Relaxed structures from a DFT study of Li at the Σ3 (111)[1-10] symmetric tilt grain boundary in bcc Mo

They can include metastable forms and reference structures, such as a clean host or a free molecule. Learned potentials proposed many of the starting structures, and made any amorphous part.

A periodic cell (1 Li and 119 Mo atoms), relaxed in r2SCAN with the first 20 atoms held:
120
Lattice="8.9117 0 0 4.4559 7.7178 0 0 0 27.8113" pbc="T T T"
Mo 3.343 1.931 0.007
Mo 7.799 1.931 0.007
Mo 5.571 5.79 0.007
Mo 10.027 5.79 0.007
Mo 1.059 0.777 1.217
Mo 5.514 0.777 1.217
Mo 3.287 4.636 1.217
Mo 7.742 4.636 1.217
Mo 5.517 3.34 1.918
Mo 9.973 3.34 1.918
Mo 7.745 7.199 1.918
Mo 12.201 7.199 1.918
Mo 5.622 3.091 25.906
Mo 10.078 3.091 25.906
Mo 7.85 6.95 25.906
Mo 12.306 6.95 25.906
Mo 1.17 0.511 26.603
Mo 5.626 0.511 26.603
Mo 3.398 4.37 26.603
Mo 7.854 4.37 26.603
Mo 3.284 2.064 2.862
Mo 7.74 2.063 2.86
Mo 5.512 5.925 2.862
Mo 9.969 5.924 2.861
Mo 1.06 0.772 3.79
Mo 5.516 0.772 3.79
Mo 3.288 4.633 3.789
Mo 7.744 4.633 3.791
Mo 5.513 3.353 4.682
Mo 9.967 3.353 4.683
Mo 7.74 7.21 4.684
Mo 12.196 7.212 4.686
Mo 3.283 2.065 5.585
Mo 7.739 2.063 5.584
Mo 5.509 5.923 5.584
Mo 9.969 5.923 5.584
Mo 1.061 0.781 6.507
Mo 5.507 0.781 6.507
Mo 3.284 4.631 6.507
Mo 7.739 4.636 6.507
Mo 5.514 3.354 7.413
Mo 9.964 3.353 7.413
Mo 7.739 7.209 7.408
Mo 12.195 7.211 7.417
Mo 3.283 2.067 8.338
Mo 7.739 2.064 8.327
Mo 5.507 5.93 8.327
Mo 9.97 5.929 8.327
Mo 1.058 0.783 9.236
Mo 5.505 0.783 9.236
Mo 3.281 4.635 9.236
Mo 7.737 4.641 9.237
Mo 5.52 3.351 10.126
Mo 9.96 3.351 10.128
Mo 7.741 7.196 10.126
Mo 12.196 7.205 10.137
Mo 7.737 2.055 11.046
Mo 9.982 5.935 11.049
Mo 3.281 2.07 11.072
Mo 5.49 5.937 11.051
Mo 1.073 0.785 12.009
Mo 5.493 0.787 12.008
Mo 3.283 4.622 12.018
Mo 7.742 4.634 11.996
Mo 5.552 3.372 12.687
Mo 9.919 3.373 12.706
Mo 7.738 7.171 12.661
Mo 12.192 7.214 12.703
Li 3.352 1.938 13.911
Mo 7.796 1.907 13.898
Mo 5.55 5.796 13.925
Mo 10.047 5.798 13.915
Mo 5.665 3.101 15.141
Mo 7.855 6.879 15.111
Mo 12.314 6.929 15.117
Mo 10.051 3.099 15.159
Mo 1.189 0.517 15.809
Mo 5.616 0.514 15.806
Mo 3.401 4.345 15.814
Mo 7.856 4.367 15.829
Mo 3.404 1.786 16.75
Mo 7.858 1.767 16.77
Mo 5.617 5.655 16.776
Mo 10.101 5.658 16.775
Mo 5.635 3.086 17.698
Mo 10.075 3.086 17.697
Mo 7.855 6.932 17.693
Mo 12.311 6.941 17.684
Mo 1.179 0.504 18.587
Mo 5.627 0.504 18.587
Mo 3.402 4.355 18.588
Mo 7.858 4.36 18.586
Mo 3.401 1.792 19.484
Mo 7.857 1.787 19.495
Mo 5.626 5.653 19.494
Mo 10.089 5.654 19.494
Mo 5.631 3.078 20.411
Mo 10.082 3.078 20.413
Mo 7.857 6.933 20.409
Mo 12.312 6.935 20.405
Mo 1.178 0.508 21.315
Mo 5.624 0.507 21.315
Mo 3.401 4.358 21.314
Mo 7.857 4.364 21.315
Mo 3.401 1.787 22.237
Mo 7.856 1.787 22.238
Mo 5.628 5.648 22.238
Mo 10.086 5.649 22.238
Mo 5.63 3.077 23.139
Mo 10.084 3.077 23.139
Mo 7.857 6.935 23.14
Mo 12.313 6.935 23.137
Mo 1.169 0.513 24.033
Mo 5.626 0.513 24.033
Mo 3.398 4.372 24.033
Mo 7.854 4.372 24.031
Mo 3.4 1.792 24.961
Mo 7.856 1.791 24.961
Mo 5.627 5.651 24.961
Mo 10.084 5.651 24.961

A slab (1 Li and 120 Mo atoms), relaxed in r2SCAN with the first 20 atoms held:
121
Lattice="8.9117 0 0 4.4559 7.7178 0 0 0 39.11" pbc="T T F"
Mo 5.629 3.098 18.113
Mo 10.085 3.098 18.113
Mo 7.857 6.957 18.113
Mo 12.313 6.957 18.113
Mo 1.177 0.522 18.783
Mo 5.633 0.522 18.783
Mo 3.405 4.381 18.783
Mo 7.861 4.381 18.783
Mo 3.335 1.945 20.019
Mo 7.791 1.945 20.019
Mo 5.563 5.804 20.019
Mo 10.019 5.804 20.019
Mo 1.04 0.786 21.205
Mo 5.496 0.786 21.205
Mo 3.268 4.644 21.205
Mo 7.724 4.644 21.205
Mo 5.498 3.351 21.928
Mo 9.954 3.351 21.928
Mo 7.726 7.21 21.928
Mo 12.182 7.21 21.928
Li 1.175 0.512 5.154
Mo 3.458 1.828 6.503
Mo 7.804 1.828 6.503
Mo 5.631 5.593 6.504
Mo 10.087 5.654 6.485
Mo 10.088 3.067 7.192
Mo 7.843 6.955 7.192
Mo 12.332 6.955 7.192
Mo 5.632 3.086 7.255
Mo 1.176 0.513 7.943
Mo 5.632 0.494 7.933
Mo 3.39 4.379 7.933
Mo 7.874 4.379 7.933
Mo 10.088 5.659 8.941
Mo 3.4 1.798 8.953
Mo 7.864 1.798 8.953
Mo 5.632 5.664 8.953
Mo 10.088 3.092 9.845
Mo 7.865 6.942 9.846
Mo 12.311 6.942 9.846
Mo 5.632 3.087 9.864
Mo 1.177 0.516 10.783
Mo 5.633 0.514 10.788
Mo 3.403 4.376 10.789
Mo 7.862 4.376 10.788
Mo 3.402 1.801 11.691
Mo 7.863 1.801 11.691
Mo 5.633 5.664 11.692
Mo 10.088 5.662 11.692
Mo 5.633 3.087 12.617
Mo 10.089 3.086 12.609
Mo 7.861 6.946 12.609
Mo 12.318 6.946 12.608
Mo 1.177 0.514 13.513
Mo 5.633 0.514 13.511
Mo 3.405 4.373 13.511
Mo 7.862 4.373 13.511
Mo 3.406 1.799 14.419
Mo 7.862 1.799 14.419
Mo 5.634 5.658 14.418
Mo 10.09 5.658 14.417
Mo 5.634 3.088 15.322
Mo 10.09 3.089 15.323
Mo 7.863 6.946 15.322
Mo 12.318 6.946 15.322
Mo 1.175 0.523 16.22
Mo 5.631 0.523 16.22
Mo 3.404 4.382 16.219
Mo 7.859 4.382 16.219
Mo 3.407 1.801 17.155
Mo 7.863 1.801 17.155
Mo 5.635 5.66 17.155
Mo 10.091 5.66 17.157
Mo 3.266 2.073 22.865
Mo 7.722 2.073 22.866
Mo 5.494 5.932 22.865
Mo 9.95 5.932 22.865
Mo 1.042 0.782 23.8
Mo 5.498 0.781 23.8
Mo 3.27 4.64 23.8
Mo 7.726 4.64 23.8
Mo 5.494 3.358 24.684
Mo 9.95 3.358 24.684
Mo 7.722 7.217 24.684
Mo 12.178 7.217 24.684
Mo 3.266 2.07 25.587
Mo 7.722 2.07 25.587
Mo 5.494 5.929 25.587
Mo 9.95 5.929 25.587
Mo 1.039 0.782 26.494
Mo 5.495 0.782 26.494
Mo 3.267 4.641 26.494
Mo 7.723 4.641 26.494
Mo 5.495 3.356 27.411
Mo 9.951 3.356 27.411
Mo 7.723 7.215 27.411
Mo 12.179 7.215 27.411
Mo 3.267 2.07 28.325
Mo 7.722 2.07 28.325
Mo 5.495 5.929 28.325
Mo 9.95 5.929 28.325
Mo 1.039 0.781 29.26
Mo 5.495 0.781 29.26
Mo 3.267 4.64 29.26
Mo 7.723 4.64 29.26
Mo 5.495 3.354 30.153
Mo 9.951 3.354 30.153
Mo 7.723 7.213 30.153
Mo 12.179 7.213 30.153
Mo 3.267 2.065 31.159
Mo 7.723 2.065 31.159
Mo 5.495 5.924 31.159
Mo 9.951 5.924 31.159
Mo 1.039 0.78 31.882
Mo 5.495 0.78 31.882
Mo 3.267 4.639 31.882
Mo 7.723 4.639 31.882
Mo 5.495 3.347 32.606
Mo 9.951 3.347 32.606
Mo 7.723 7.206 32.606
Mo 12.179 7.206 32.606

A slab (1 Li and 119 Mo atoms), relaxed in r2SCAN with the first 20 atoms held:
120
Lattice="8.9117 0 0 4.4559 7.7178 0 0 0 39.11" pbc="T T F"
Mo 5.629 3.098 18.113
Mo 10.085 3.098 18.113
Mo 7.857 6.957 18.113
Mo 12.313 6.957 18.113
Mo 1.177 0.522 18.783
Mo 5.633 0.522 18.783
Mo 3.405 4.381 18.783
Mo 7.861 4.381 18.783
Mo 3.335 1.945 20.019
Mo 7.791 1.945 20.019
Mo 5.563 5.804 20.019
Mo 10.019 5.804 20.019
Mo 1.04 0.786 21.205
Mo 5.496 0.786 21.205
Mo 3.268 4.644 21.205
Mo 7.724 4.644 21.205
Mo 5.498 3.351 21.928
Mo 9.954 3.351 21.928
Mo 7.726 7.21 21.928
Mo 12.182 7.21 21.928
Li 3.404 1.809 5.968
Mo 7.861 1.763 6.502
Mo 5.597 5.68 6.504
Mo 10.124 5.68 6.505
Mo 12.317 6.953 7.235
Mo 5.703 3.13 7.282
Mo 10.018 3.13 7.282
Mo 7.861 6.868 7.28
Mo 1.211 0.536 7.994
Mo 5.599 0.536 7.994
Mo 3.405 4.341 7.993
Mo 7.861 4.377 8.043
Mo 3.405 1.804 8.845
Mo 7.861 1.77 8.956
Mo 5.603 5.679 8.957
Mo 10.119 5.68 8.957
Mo 5.64 3.093 9.853
Mo 10.082 3.094 9.854
Mo 7.861 6.941 9.852
Mo 12.317 6.949 9.857
Mo 1.187 0.522 10.782
Mo 5.623 0.522 10.783
Mo 3.405 4.365 10.783
Mo 7.861 4.377 10.788
Mo 3.405 1.803 11.66
Mo 7.861 1.801 11.704
Mo 5.629 5.666 11.704
Mo 10.093 5.666 11.704
Mo 5.634 3.089 12.612
Mo 10.089 3.088 12.612
Mo 7.861 6.947 12.613
Mo 12.317 6.948 12.607
Mo 1.189 0.521 13.511
Mo 5.623 0.521 13.511
Mo 3.406 4.362 13.511
Mo 7.862 4.374 13.511
Mo 3.406 1.8 14.428
Mo 7.862 1.797 14.423
Mo 5.632 5.66 14.423
Mo 10.093 5.66 14.423
Mo 5.636 3.089 15.325
Mo 10.089 3.089 15.325
Mo 7.863 6.945 15.324
Mo 12.319 6.946 15.321
Mo 1.174 0.522 16.22
Mo 5.633 0.522 16.22
Mo 3.404 4.384 16.219
Mo 7.86 4.382 16.219
Mo 3.407 1.8 17.148
Mo 7.863 1.799 17.155
Mo 5.634 5.661 17.155
Mo 10.091 5.661 17.155
Mo 3.266 2.073 22.867
Mo 7.722 2.073 22.866
Mo 5.494 5.932 22.866
Mo 9.95 5.932 22.866
Mo 1.042 0.782 23.799
Mo 5.498 0.782 23.799
Mo 3.27 4.64 23.799
Mo 7.726 4.641 23.799
Mo 5.494 3.358 24.684
Mo 9.95 3.359 24.684
Mo 7.722 7.217 24.684
Mo 12.178 7.217 24.684
Mo 3.266 2.07 25.587
Mo 7.722 2.07 25.587
Mo 5.494 5.929 25.587
Mo 9.95 5.929 25.587
Mo 1.039 0.782 26.493
Mo 5.495 0.782 26.493
Mo 3.267 4.641 26.493
Mo 7.723 4.641 26.493
Mo 5.495 3.357 27.41
Mo 9.951 3.357 27.41
Mo 7.723 7.215 27.41
Mo 12.179 7.216 27.41
Mo 3.267 2.071 28.323
Mo 7.723 2.071 28.323
Mo 5.495 5.93 28.323
Mo 9.95 5.93 28.323
Mo 1.039 0.782 29.258
Mo 5.495 0.782 29.258
Mo 3.267 4.64 29.258
Mo 7.723 4.64 29.259
Mo 5.495 3.355 30.151
Mo 9.951 3.355 30.151
Mo 7.723 7.214 30.151
Mo 12.179 7.214 30.151
Mo 3.267 2.065 31.157
Mo 7.723 2.065 31.156
Mo 5.495 5.924 31.156
Mo 9.951 5.924 31.156
Mo 1.039 0.781 31.88
Mo 5.495 0.781 31.88
Mo 3.267 4.64 31.88
Mo 7.723 4.64 31.88
Mo 5.495 3.348 32.604
Mo 9.951 3.348 32.604
Mo 7.723 7.207 32.604
Mo 12.179 7.207 32.604
